Computed values

Q: What does PBEsol ΔSCF on r2SCAN geometries give for Al on Ga's site next to Ge on Ga's site in wurtzite GaN [P63mc] (charge +1, atom: N with 1 Ge at 1.89 Å, 1 Al at 1.94 Å and 2 Ga at 2.00 Å, 1.9 Å from the defect) (remark: such values missed their lab check)?
A: The N 1s core-level shift relative to the perfect crystal is 0.83 eV.